First-principles data

compound  functional  remark  inter-site SD of the +2/0 charge transition level (CTL) for sites at the top of the VB [eV]  standard deviation among valence-band-edge sites of the +2/0 charge-state transition level referenced to the valence band maximum [eV]
self-trapped holes (a peroxide at charge +2) in amorphous InGaZnO4 of low density (5.53 g/cm³)  DD-PBE0  a learned potential made the glass; not checked against measurements, and a related check on crystals missed  0.18  0.18